## MnFePt2 in I-4m2
DFT-r2SCAN results
magnetic moment: 0.2 μ_B/atom

## chalcopyrite GaP₀.₅As₀.₅ in I-42d
SCAN results
volume per atom: 22 A^3/atom

## CaPd₂Sb in R-3m, fixed SrPd₂Sb cell
DFT-r2SCAN results
room-temperature resistivity: 35 μΩ·cm

## W₆B₃C in Amm2
DFT-HSE06 results
D(E) averaged from about 0.2 eV below to about 0.2 eV above EF: 0.397 states/eV per atom

## ordered Mg₀.₅Zn₀.₅O in P-6m2
HSE06+BSE results
refractive index at 589 nm including excitonic effects: 1.991

## ordered WS₀.₅Se₁.₅ in P-1
MS1 results
remark: doubtful: it includes the strain energy of another functional's geometry
formation enthalpy: -0.4 eV/atom

## Ca₂Pd₃As in R-3m
TM results
D(E) averaged from about 0.2 eV below to about 0.2 eV above EF: 0.460 states/eV per atom

## Na₂LiAg₃C₆ in R32
DFT-r2SCAN results
effective mass of electrons: 0.41 mₑ

## ordered AuBr₀.₅I₀.₅ in P-42₁m, P = 1 GPa
HSE06+D3(BJ) results
lowest ω_opt(Γ) (< 0 if imaginary): 25.32 cm⁻¹

## ordered PbS₀.₇₅Te₀.₂₅ in Amm2
DFT-r2SCAN results
lattice parameter a: 4.319 angstrom
b: 12.25 angstrom
lattice constant c: 8.759 angstrom
mass density: 7.544 g/cm3
average nearest-neighbor distance: 2.942 angstrom

## ordered MgS₀.₅Te₀.₅ in R3m
DFT-PBEsol results
lowest ω_opt(Γ) (< 0 if imaginary): 26.44 cm⁻¹

## NaLi3Be2S4 in Cm, at 8 GPa
DSH results
theoretical band gap: 6.0 eV

## Zn2Sb2O7 in C2/m
SevenNet-0 (machine-learned potential) results
lowest ω_opt(Γ) (< 0 if imaginary): 52.74 cm⁻¹

## RbCO₃ in R-3c, -1.2% (11-20) biaxial strain
PET-OMat-S (machine-learned potential) results
remark: doubtful: the result may have an error that comes from the set-up or the analysis; without LO-TO splitting
highest phonon wavenumber at q = 0 (without LO–TO splitting): 1371 cm⁻¹

## Ba₂SrAs₂ in P-3m1, +1.5% (0001) biaxial strain
M06 results
theoretical minimum direct band gap: 1.606 eV

## La₄O in Pm-3m, -2.4% (110) biaxial strain
WC results
D(E) averaged from about 0.2 eV below to about 0.2 eV above EF: 1.075 states/eV per atom